ωB97M-V//ωB97X-D3(BJ) gives the gas-phase reaction between BBr3 and atomic H yielding BBr2 and HBr by abstraction a reaction enthalpy at 298 K of 57.4 kJ/mol, a Gibbs energy of reaction at 100 °C and 1 bar of 37.4 kJ/mol, a Gibbs energy of reaction at 200 °C and 1 bar of 32.3 kJ/mol, a Gibbs energy of reaction at 300 °C and 1 bar of 27.5 kJ/mol and a Gibbs energy of reaction at 400 °C and 1 bar of 22.9 kJ/mol.

B2GP-PLYP-D3(BJ)//ωB97X-D3(BJ) gives the gas-phase dissociative electron attachment e⁻ + Si(CH2tBu)(OMe)3 → Si(OMe)3 + CH2tBu⁻ (remark: not checked against measurements) a thermochemical threshold energy at 0 K of 3.93 eV.

RPBE on rescaled r2SCAN geometries predicts that a pair of S atoms, each substituting for Cu, in copper (space group Fm-3m) (supercell with 108 lattice sites) (remark: the same calculation in r2SCAN missed its lab check on indium's pairs in Cu and Ag; the two sharing one site, which wasn't tried, may be lower; the interaction reaches far, so further shells and periodic images may matter) has a binding energy (of the most stable configuration found, positive if they attract) of 0.332 eV.

rev-vdW-DF2//r2SCAN+rVV10 predicts that the removal of one surface atom as Ni(g) on initially bare NiAl(110), after adsorbing 13.0 H per nm² (0.92 nm² cell) (remark: not checked against measurements; an upper bound) has a removal energy (at the easiest site found, with any ligands taken from the surface) of 5.57 eV.

a collision-limit estimate on r2SCAN-D4//PBE0-D3(BJ) gives the gas-phase reaction AlMe2Cl(NH3) → AlMe2Cl + NH3 (remark: not checked against measurements) a log10 of an upper bound on the high-pressure rate constant in s⁻¹ (200 °C) of 4.7, a log10 of an upper bound on the high-pressure rate constant in s⁻¹ (300 °C) of 6.8 and a log10 of an upper bound on the high-pressure rate constant in s⁻¹ (400 °C) of 8.3.

optB88-vdW//rev-vdW-DF2 gives the elementary step cyclo[CH2CH2CH2CH2CH2CH2CHCH]* → cyclo[CH2CH2CH2CHCH2CH2CHCH]* + H* on the Rh(111) surface (remark: not checked against measurements) a reaction energy (each species adsorbed separately) of 0.36 eV.

r2SCAN with half a core hole predicts that an O atom (neighbours Ga at 1.83 Å (which has 4 O), Ga at 1.85 Å (4 O), Zn at 1.99 Å (4 O); 3.11 Å from the defect) at an O vacancy (charge +2; the missing O was bonded to 3 Ga; nearest metals Ga at 2.5 Å, Ga at 2.6 Å, Ga at 2.8 Å, Zn at 3.5 Å and Ga at 3.6 Å) in amorphous mixed oxide of indium, gallium and zinc in the atomic proportions 1:2:1 (broadening of 1 eV, energy axis shifted so the ZnO peak matches experiment) (remark: such values missed their lab check; a learned potential made the glass; includes a lasting rearrangement of the glass) has an onset of the O K-edge absorption (where the cross-section reaches 0.25 Mb) of 532.52 eV, a centroid of the O K-edge absorption (over 528 to 548 eV) of 539.14 eV, a peak energy of the O K-edge absorption (1st of 4 peaks) of 533.9 eV, a peak energy of the O K-edge absorption (2nd of 4 peaks) of 537.7 eV, a peak energy of the O K-edge absorption (3rd of 4 peaks) of 540.7 eV and a peak energy of the O K-edge absorption (4th of 4 peaks) of 543.3 eV.

HSE06 on r2SCAN+rVV10 geometries gives a three-layer MoSe2/WSe2/MoSe2 van der Waals heterostructure with the bottom-to-top stacking sequence AbA CaC AbA (sites labeled bottom to top, uppercase for anions and lowercase for cations, strained to the same lattice parameter) (remark: not checked against measurements) a share of the conduction band minimum on layer 2 from the bottom of 0.00 % and a share of the conduction band minimum on layer 3 from the bottom of 50 %.

BEEF-vdW on rescaled rev-vdW-DF2 geometries predicts that Si-terminated CoSi2(111) with one Co atom 3.8 Å below the surface replaced by Zr (relaxed Zr position: off-site) (remark: the same calculation in rev-vdW-DF2 missed its lab check on pure metals; the thin clean slab is slightly more stable with its upper planes slid; a host atom moved far off its site) has a substitution energy (Zr taken from solid Zr, Co returned to ferromagnetic solid Co) of 1.70 eV.

r²SCAN predicts that Te on W's site at the coherent twin boundary on (112) in W (space group Im-3m) (remark: not checked against measurements) has a segregation energy (on the site nearest the fault plane, negative if bound) of -0.438 eV and a segregation energy (on the lowest site near the fault, negative if bound) of -0.640 eV.

ωB97X-D3(BJ) gives the reactant complex of the gas-phase silylation CuCl + SiH4 → Cu(SiH3) + HCl (singlet) a Cu-Cl distance (bond that the reaction breaks) of 2.09 Å, a Cu-Cl Mayer bond order (bond that the reaction breaks) of 1.00, a H-Si distance (bond that the reaction breaks) of 1.57 Å, a H-Si Mayer bond order (bond that the reaction breaks) of 0.59, a Cu-Si distance (bond that the reaction forms) of 2.45 Å and a Cu-Si Mayer bond order (bond that the reaction forms) of 0.43.

scalar-relativistic r2SCAN predicts that an isolated neutral Zr–Xe atom pair (unrestricted formalism, lowest electronic state obtained) (remark: spin-contaminated, so the true ground state's may differ) has a net number of unpaired spins (0.6 Å apart) of 0.00, a net number of unpaired spins (1.5 Å apart) of 0.00, a net number of unpaired spins (1.6 Å apart) of 0.00, a net number of unpaired spins (1.8 Å apart) of 2 and a net number of unpaired spins (2 Å apart) of 2.